Calculated properties

Compound & Space group & Case & Method & Result \\
\hline
tetragonal GePdNi2Si2 & No. 99 & - & MACE-MPA-0 (machine-learned potential) & lowest Γ-point phonon frequency excluding acoustic modes (imaginary reported as negative) 79.71 cm-1 \\
trigonal TiCrSiC3 & No. 156 & - & vdW-DF2 & net magnetization 0.32 Bohr magnetons per atom \\
MgHg4Se4Te & I-4m2 & +2.4% biaxial strain in the (001) plane & HSE06 & calculated min. direct gap 0.294 eV \\
tetragonal GaScN2 & No. 129 & - & PBEsol & formation energy -1.12 eV atom⁻¹ \\